First-principles data

r2SCAN meta-GGA gives a neutral native silicon interstitial (Si_i) in Zr2PdSi2 (space group P4/mbm) (40 atoms per supercell, pure elements as reference) an energy of formation of 1.27 eV.
SevenNet-l3i5 (machine-learned potential) gives a neutral native germanium interstitial (Ge_i) in SrRu2GeP (space group I4mm) (25 atoms per supercell, pure elements as reference) an energy of formation of 2.18 eV.
HSE06 hybrid DFT gives a neutral sulfur vacancy defect (Vac_S) (2-fold site) in AuSbS2 (space group P-1) (32 atoms per supercell, pure elements as reference) (remark: doubtful: it includes the strain energy of another functional's geometry) an energy of formation of 0.99 eV.
PET-OMat-S (machine-learned potential) predicts that neutral antimony on the nickel site (Sb_Ni) in half-Heusler NiMnSb (space group F-43m) (24 atoms per supercell, pure elements as reference) has an energy of formation of 3.67 eV.
r2SCAN meta-GGA predicts that a neutral copper vacancy defect (Vac_Cu) (next to 3 Al, 1 Co, 3 Cu and 4 Hf) in Hf2CoCu3Al2 (space group P3m1) (32 atoms per supercell, pure elements as reference) has an energy of formation of 1.52 eV.
BLYP gives a neutral Te vacancy (site 2 of 3) in Cd2HgTe3 (space group P-4m2) (24-atom cell, from the pure elements) (remark: doubtful: it includes the strain energy of another functional's geometry) an energy of formation of 0.61 eV.
DFT (PBEsol) gives a neutral Sr-on-In antisite (site 3 of 4) in SrMg2In9 (space group P4/mmm) (24-atom cell, from the pure elements) an energy of formation of -0.46 eV.
vdW-DF gives a neutral Ag vacancy (site 8 of 8) in AuAg12In2Sn (space group P4mm) (32-atom cell, from the pure elements) (remark: doubtful: it includes the strain energy of another functional's geometry) an energy of formation of 0.13 eV.